DFT results

crystal & symmetry & case & functional & remark & result \\
\hline
TiN & Fm$\bar{3}$m & shear plane (111), shear direction [11$\bar{2}$], remaining stresses zero & r²SCAN & - & strain perpendicular to the slip plane at a shear strain of 1.4% 0.0 %; strain perpendicular to the slip plane at a shear strain of 3.5% 0.1 %; strain perpendicular to the slip plane at a shear strain of 7% 0.5 %; strain perpendicular to the slip plane at a shear strain of 10.5% 1.1 %; strain perpendicular to the slip plane at a shear strain of 14% 1.8 % \\
α-cristobalite SiO2(101) with 4.9 single silanols per nm² & - & band of the O-H stretch of hydrogen-bonded OH bonded to Si (one mode per cell) at the reacting site before the step Zr-O-H* + Hf(NMe2)4 → Zr-O-Hf(NMe2)3* + HNMe2 (earlier: ZrCl4 binds at O-H and loses Cl as HCl, then H2O replaces the grafted group's Cl with OH, releasing HCl (three times)), 1.6 nm² cell & r2SCAN+rVV10 & such values missed their lab check in r2SCAN+rVV10; rough for a hydrogen-bonded group & fundamental frequency in the Morse oscillator model 3103 cm⁻¹ \\
Os2Al3 & I4/mmm & free-standing 0.99 nm diameter [110] nanowire, 25 atoms per repeat, as Al15Os10 & r²SCAN & - & proportion of bulk bonds up to 3.2 Å long missing from the unrelaxed as-cut structure 27 %; fraction of atoms with CN < CN_bulk in the ideal bulk-truncated structure 76 % \\
indium zinc oxide (amorphous, 5 In per 1 Zn) & - & O atom (of a hydroxyl; neighbours In at 2.23 Å (which has 6 O), In at 2.26 Å (5 O), In at 2.28 Å (5 O); H at 0.984 Å; 0.98 Å from the defect) at interstitial H (charge +1; as a hydroxyl; nearest metals In at 2.4 Å, In at 2.6 Å, Zn at 2.8 Å, In at 2.8 Å and In at 2.8 Å) & r2SCAN with a full core hole & such values missed their lab check; a learned potential made the glass & ΔE$_{onset}$ (O K-edge XAS, relative to the same atom without the defect) 2.17 eV; O K-edge absorption centroid shift relative to the same atom without the defect 1.02 eV \\
SiCl$_{4}$* → SiCl$_{3}$* + Cl* on Mo$_{3}$Si(110), Si-terminated, 3.0 CO nm⁻² precoverage & - & lateral cell area: 1.35 nm² & harmonic transition-state theory on r2SCAN+rVV10//rev-vdW-DF2 & the same calculation in rev-vdW-DF2 missed its lab check on clean surfaces' barriers; DFT didn't follow the whole path; may be too fast, as any rise to the separated fragments isn't counted & decadic logarithm of the forward rate coefficient in s⁻¹ at 200 °C 7.4; decadic logarithm of the forward rate coefficient in s⁻¹ at 300 °C 8.2; decadic logarithm of the forward rate coefficient in s⁻¹ at 400 °C 8.8 \\
Ir(111) with one fcc-bound O atom per four top-layer Ir atoms (2×2 periodicity) & - & intact adsorbed Co(CO)3(NO), at a coverage of 0.98/nm² & r2SCAN on r2SCAN+rVV10 geometries & partly dissociated, with a bond stretched by over 18%; at best metastable, as a reacted form is lower & work function after adsorption 5.61 eV \\
amorphous Si2N2O with 1.7 NH2, 3.4 OH and 3.4 NH per nm² & - & etch step (*NH)2(*O)SiF + HF(g) → (*NH)(*O)SiF2 + *NH2 (HF breaking the Si-N back bond), at the Si that starts bonded to F at 1.59, O at 1.64, N at 1.69 and N at 1.71 Å, whose 1.71 Å bond breaks, 1.18 nm² cell & HSE06-D3(BJ)//r2SCAN+rVV10 & r2SCAN+rVV10 missed its lab check on barriers; a higher saddle may lie on the way; its edge-sharing tetrahedra may be unusually reactive; one patch of a glass that a learned potential made; one site of one small amorphous model; the surface is metastable, as it has a lower form & activation energy from the adsorbed state 1.31 eV \\
[GaBr$_{2}$(H$_{2}$O)$_{4}$]+ in aqueous media & - & S = 0 state in an octahedral environment & ωB97M-V/SMD//B3LYP-D4 with 12 explicit outer waters & - & total outer-water charge (IAO) 0.56 e \\
V_C near the SiO$_{2}$/4H-SiC(1$\bar{1}$00) interface & - & 2.1 Å into the 4H-SiC from interface 2, at a site bonded to 4 Si, Fermi level at the VBM of 4H-SiC, against graphite & HISS & one site in one model; not checked against measurements & ΔH$_{f}$ (q = 0) 5.10 eV; ΔH$_{f}$ (q = -1) 8.09 eV; ΔH$_{f}$ (q = -2) 11.37 eV \\
V_N–O pair near the Si$_{3}$N$_{4}$/GaN heterointerface on the polar faces & - & N-face (000$\bar{1}$) GaN/a-Si$_{3}$N$_{4}$ interface 2, 1.4 Å into the Si$_{3}$N$_{4}$ & r²SCAN & one site in one model; the same calculation in HSE06 missed its lab check & Fermi level position above the GaN VBM where the stable charge state changes between +1 and -1 1.94 eV \\
(111) face of bare rhodium & - & ordered monolayer of the carboxylic acid C8H8O2 (R-COOH → RCOO* + ½ H2, R = benzyl), 3.22 molecules per square nanometre, with 1 in the computational cell & optB88-vdW on rev-vdW-DF2 geometries & not checked against measurements; noisy by about 0.05 eV & work function Φ of the uncoated substrate 5.46 eV \\
H_i defect in amorphous In-Sn oxide, cation ratio In:Sn = 9:1 & - & 153-atom supercell, sample 6, E$_{F}$ at the CBM, referenced to ½H$_{2}$ & HISS & a learned potential made the glass; the activation energy is too high, to judge by measurements on In-Ga-Zn oxides & E$_{f}$ + E$_{m}$ (lowest formation energy, long-range migration barrier), q = +1 0.03 eV \\
4H-SiC & - & beryllium-on-silicon substitution, 4H polytype, charge 0, spin 1, on the hexagonal site of Si, about Cs symmetry, nucleus: Si with 4 C at 1.87 to 1.89 Å, 1.87 Å from the atom with the most spin, mean of 2 alike & r2SCAN on HSE06 geometries & the isotropic part lacks core polarization & ²⁹Si isotropic hyperfine coupling constant 10.9 MHz; ²⁹Si anisotropic hyperfine parameter b (with A∥ = a + 2b) 0.24 MHz \\
monoclinic HfO2 & P21/c & W on Hf's site next to interstitial O, charge -1, spin 1/2, about C1 symmetry, nucleus: W with 8 O at 1.96 to 2.33 Å, part of the defect and with the most spin & DD-PBE0 on HSE06 geometries & transition-metal guests' couplings missed their lab check; the orbital term is left out, and may be large; the isotropic part lacks core polarization & axial hyperfine parameter b for ¹⁸³W (with A∥ = a + 2b) 32.0 MHz \\
a-In–Ga–Zn–O with cation ratio In:Ga:Zn = 1:2:1 & - & O atom (bonded to 2 Ga and 2 Zn; 2.74 Å from the defect) at an O vacancy holding one H (charge +1; as H on metal; the missing O was bonded to 2 Ga and 1 Zn; nearest metals Ga at 1.6 Å, Zn at 2.6 Å, Ga at 2.7 Å, Ga at 2.9 Å and Ga at 3.1 Å) & HSE06 on r2SCAN geometries & such values missed their lab check; a learned potential made the glass & C_Q(¹⁷O) 1.70 MHz \\
gas-phase ion-pair formation e⁻ + PH(NMe2) → PH⁻ + NMe2⁺ (rearranged) + e⁻ & - & - & PBE0-D3(BJ)//ωB97X-D3(BJ) & not checked against measurements & thermodynamic threshold energy at 0 K 7.81 eV \\
a-InGaZnO$_{4}$ model prepared by cooling at 3 K/ps & - & O atom (neighbours Ga at 1.90 Å (which has 4 O), Ga at 1.92 Å (4 O), Zn at 1.98 Å (4 O), In at 2.39 Å (6 O)), quenched structure 8, no defects, broadening of 1 eV, energy axis shifted so the ZnO peak matches experiment & LAK with a full core hole on r2SCAN geometries & not checked against measurements; a learned potential made the glass & O K-edge absorption intensity at the top of peak 1 of 2 (as a cross section) 1.36 Mb; O K-edge XAS intensity at the top of peak 2 of 2 (as a cross section) 0.97 Mb \\
complex-formation step [Sn(C$_{2}$H$_{3}$O$_{2}$)(H$_{2}$O)$_{3}$]⁺ + C$_{2}$H$_{3}$O$_{2}$⁻ → [Sn(C$_{2}$H$_{3}$O$_{2}$)$_{2}$(H$_{2}$O)$_{2}$] + H$_{2}$O in aqueous medium & - & ligand, in any protonation state: acetate & ωB97M-V/SMD//B3LYP-D4 with 12 explicit outer waters & this method missed its lab check; the method's mean absolute error on like measurements is 2.5 log units & log K for binding at 25 °C 3.5; standard Gibbs free energy of reaction at 25 °C -19.9 kJ/mol \\
Ru(0001) covered by a quarter monolayer of hcp-hollow O in a (2×2) structure & - & gain peak (mostly the antisymmetric C-H stretch of CH3 bonded to N; the lower in wavenumber of 2 such) in the infrared difference spectrum (after less before, reacting groups only, field normal to the surface, 20 cm-1 line width) of the step Hf(NMe2)4 → Hf(NMe2)3* + NMe2*, A$_{cell}$ = 1.0 nm² & r2SCAN+rVV10 & not checked against measurements; the product may have lower forms & IR band strength gained per cell, quoted for a single line with the same peak height 5.7 km/mol \\
indium gallium oxide (amorphous, 1 In per 2 Ga) & - & In atom (bonded to 5 O at 2.11 to 2.24 Å), quenched sample no. 7, free of defects & r²SCAN & such values missed their lab check, which had only other elements; a learned potential made the glass & ¹¹⁵In NMR quadrupolar coupling parameter C_Q -209 MHz; η$_{Q}$ 0.62 \\
(100)-oriented CoO with a clean surface & - & reaction Co(acnac)2* + 2 H* (on O) → Co vacancy holding 2 H + Co(acnac)2(g) (acnac = 4-iminopent-2-en-2-olate) at a top Co atom (originally bonded to 5 O), A = 1.42 nm² per surface cell & HSE06-D3(BJ)//r2SCAN+rVV10 & not checked against measurements; a structure isn't fully relaxed; another spin state is close in energy; its electronic state is in doubt & E$_{des}$(etch product) 2.85 eV \\
AlH(CH$_{3}$)$_{2}$* → Al(CH$_{3}$)$_{2}$* + H* on Al$_{3}$Ta(110), Al-terminated, 3.6 N(CH$_{3}$)$_{2}$ nm⁻² precoverage & - & lateral cell area: 1.4 nm² & rev-vdW-DF2 & this method missed its lab check on clean surfaces' barriers & E$_{TS}$ − E$_{IS}$, with the adsorbed reactant as initial state 0.47 eV; apparent activation energy relative to the gas-phase reactant -0.56 eV; change in apparent activation energy relative to the clean surface, both measured from the gas phase 0.69 eV \\
interstitial H near the interface of amorphous Al2O3 on ZnO(11-20) & - & 5.5 Å into ZnO from interface 1, bonded to 1 O in charge state +1 and to 3 Zn in charge state -1 & r²SCAN & one site in one model; shallow levels aren't counted & stable charge from the valence band maximum to the conduction band minimum of ZnO 1 e \\
cluster of 2 Zn atoms on the clean β-Si$_{3}$N$_{4}$(0001) surface & - & lowest total energy among the structures sampled, no cluster-surface reaction & r2SCAN+rVV10 & this method missed its lab check; the surface is metastable, as it has a lower form; the flat form isn't level & energy per atom relative to the bulk metal -0.15 eV; E$_{b}$/n relative to isolated gas-phase atoms (positive = bound) 1.83 eV \\